DFT results

crystal  case  method  remark  apparent barrier (transition state vs. separated reactants) [eV]  activation barrier from the adsorbed state [eV]
Cu (111), bare  reaction [C4H9S]* + Ru(EtCp)(dmpd) → dmpd* + [C4H9S]Ru(EtCp) (Ru(EtCp)(dmpd) = (2,4-dimethylpentadienyl)(ethylcyclopentadienyl)ruthenium) at a full inhibitor layer of butanethiol (bound by BuSH → C4H9S* + ½ H2; 6.1 per nm²), less one molecule per cell,, surface cell area 1.48 nm²  optB88-vdW//r²SCAN+rVV10  not checked against measurements; an inhibitor lifts off the surface, over an unknown barrier; from a constrained structure, not a true saddle; its electronic state is in doubt  4.02  4.86